Calculated properties

low-density non-crystalline InGaZnO4 (mass density 4.75 g/cm³), In atom (bonded to 5 O; 3.57 Å from the defect) at interstitial H (charge -1; as H on metal; nearest metals Ga at 1.7 Å, In at 2.0 Å, In at 2.4 Å, In at 3.2 Å and Ga at 3.4 Å)
functional: DFT-r2SCAN
remark: such values missed their lab check, which had only other elements; a learned potential made the glass; usually not the lowest form at this charge
quadrupole coupling C_Q of ¹¹⁵In: 138 MHz
field-gradient asymmetry η: 0.07

amorphous In-Ga-Zn oxide (In:Ga:Zn = 10:1:1), In atom (bonded to 6 O; 2.83 Å from the defect) at interstitial H (charge -1; as a hydroxyl; nearest metals In at 2.6 Å, In at 2.7 Å, In at 2.7 Å, In at 2.8 Å and In at 2.9 Å)
functional: HSE06 on r2SCAN geometries
remark: such values missed their lab check, which had only other elements; a learned potential made the glass; it may ionize in a larger cell; metals trap two of the electrons, and in HSE06 such forms are almost never as stable as charge +1
quadrupole coupling C_Q of ¹¹⁵In: -202 MHz

amorphous phase of In-Ga-Zn-O with 5:1:3 cation stoichiometry, In atom (bonded to 6 O; to 5 O without the defect; 2.72 Å from the defect) at interstitial H (charge -1; as a hydroxyl; nearest metals Zn at 2.4 Å, Zn at 2.4 Å, In at 2.7 Å, In at 2.7 Å and Ga at 2.7 Å)
functional: HSE06 on r2SCAN geometries
remark: such values missed their lab check, which had only other elements; a learned potential made the glass; it may ionize in a larger cell; metals trap two of the electrons, and in HSE06 such forms are almost never as stable as charge +1; the sign means little, as η is near 1
quadrupole coupling C_Q of ¹¹⁵In: 205 MHz

amorphous In2O3, In atom (bonded to 6 O; 3.29 Å from the defect) at an O vacancy holding one H (charge +1; as H on metal; the missing O was bonded to 3 In; nearest metals In at 2.3 Å, In at 2.7 Å, In at 2.8 Å, In at 2.8 Å and In at 3.6 Å)
functional: DFT-r2SCAN
remark: such values missed their lab check, which had only other elements; a learned potential made the glass; the sign means little, as η is near 1
quadrupole coupling C_Q of ¹¹⁵In: 124 MHz
field-gradient asymmetry η: 0.99

amorphous phase of In-Ga-Zn-O with 5:1:6 cation stoichiometry, In atom (bonded to 5 O at 2.08 to 2.22 Å), quenched structure 2, no defects
functional: LAK on r2SCAN geometries
remark: such values missed their lab check, which had only other elements; a learned potential made the glass
quadrupole coupling C_Q of ¹¹⁵In: -170 MHz

amorphous phase of In-Ga-Zn-O with 4:2:3 cation stoichiometry, In atom (bonded to 6 O; 3.99 Å from the defect) at an O vacancy (charge +2; the missing O was bonded to 3 In and 1 Ga; nearest metals In at 2.0 Å, In at 2.4 Å, In at 2.7 Å, Ga at 2.9 Å and In at 3.2 Å)
functional: LAK on r2SCAN geometries
remark: such values missed their lab check, which had only other elements; a learned potential made the glass
quadrupole coupling C_Q of ¹¹⁵In: -128 MHz